Calculated properties

According to HSE06, Ir₅Mo (Cmmm, orthorhombic) (P = 4 GPa) has a density of states within about 0.2 eV of the Fermi energy of 0.487 states/eV per atom.
At the r2SCAN+rVV10+SOC level, TaF₄ (I4/mmm, tetragonal) (-1% isotropic strain within the (001) plane) shows a density of states within about 0.2 eV of the Fermi energy of 0.413 states/eV per atom, a total energy per atom referenced to zero strain of 2.922 meV per atom and an average in-plane stress (σxx + σyy)/2 (tensile > 0) of -3.748 GPa.
At the PBEsol level, InHf₄B₂P (P6̄m2, hexagonal) shows a density of states within about 0.2 eV of the Fermi energy of 0.507 states/eV per atom, a GH of 68.66 GPa, a modulus of elasticity (Hill average) of 174.6 GPa, an elastic modulus C11 of 194.9 GPa, an elastic modulus C12 of 98.40 GPa and an elastic modulus C13 of 77.78 GPa.
According to PBEsol, GaMo₆Sb (Pm3̄, cubic) has a density of states within about 0.2 eV of the Fermi energy of 0.488 states/eV per atom, a GH of 119.9 GPa, a modulus of elasticity (Hill average) of 308.9 GPa, an elastic modulus C11 of 444.4 GPa, an elastic modulus C12 of 142.8 GPa and an elastic modulus C44 of 102.8 GPa.
According to GAM, MoW (P2₁/m, monoclinic) has a density of states within about 0.2 eV of the Fermi energy of 0.481 states/eV per atom, a Fermi velocity averaged over the Fermi surface of 6.787 10⁵ m/s and a relative energy vs. the Cmmm polymorph of 0.13 meV per atom.
At the PBEsol level, NiAgP (P6̄m2, hexagonal) shows a density of states within about 0.2 eV of the Fermi energy of 0.659 states/eV per atom, a Fermi velocity averaged over the Fermi surface of 4.052 10⁵ m/s, an elastic modulus C11 of 218.0 GPa, an elastic modulus C12 of 192.3 GPa, an elastic modulus C13 of 93.30 GPa and an elastic modulus C33 of 111.5 GPa.
At the TM level, Hf6N2O (P-31m) (at 5 GPa) shows a density of states within about 0.2 eV of the Fermi energy of 0.662 states/eV per atom.
At the GAM level, RhCsF₆ (R3̄, rhombohedral) shows a density of states within about 0.2 eV of the Fermi energy of 0.943 states/eV per atom, a near-EF spin polarization of -100 % and a largest single-site spin moment (m_max) of 1.199 Bohr magnetons.
According to PBEsol, Ti2Cu3Ga (P4/mmm) (remark: doubtful) has a density of states within about 0.2 eV of the Fermi energy of 0.789 states/eV per atom.
At the AM05 level, ScY₂CdN (P4/mmm, tetragonal) shows a density of states within about 0.2 eV of the Fermi energy of 0.743 states/eV per atom.
At the r2SCAN+SOC level, AuTi₃N (Pm3̄m, cubic) (+3% isotropic strain within the (001) plane) shows a density of states within about 0.2 eV of the Fermi energy of 0.579 states/eV per atom, a largest single-site spin moment (m_max) of 0.393 Bohr magnetons and a maximum absolute local orbital moment of 0.013 Bohr magnetons.
According to LDA, HfScZnGa (I-4m2) (on the lattice of HfTiZnGa) has a density of states within about 0.2 eV of the Fermi energy of 0.714 states/eV per atom and a Fermi velocity averaged over the Fermi surface of 3.783 10⁵ m/s.